compound; symmetry; case; functional; Fe nearest-neighbour distance at the dislocation core (q = +1) [Å]; net atomic charge of Fe at the dislocation core from Löwdin population analysis, charge state +1 [e]; Hirshfeld-projected atomic moment of iron at the dislocation core for defect charge +1 [Bohr magnetons]; lowest-energy site to core center distance (q = +1) [Å]; Voronoi excess volume, before segregation, of its most favourable core site at charge +1 [%]
cubic indium phosphide; F-43m, no. 216; Fe substituting for In at the In core of a 90° Shockley partial, Burgers vector 1/6⟨112⟩, line along ⟨110⟩, glide plane (111), core structure: glide set, with the double-period reconstruction, one defect per 16.7 Å of line; r2SCAN; 2.30; 0.94; 3.34; 3.7; 8.8